## cubic V₃Cr (space group Fm-3m, #225)
AM05 results
average volume per atom: 12.4 Å³/atom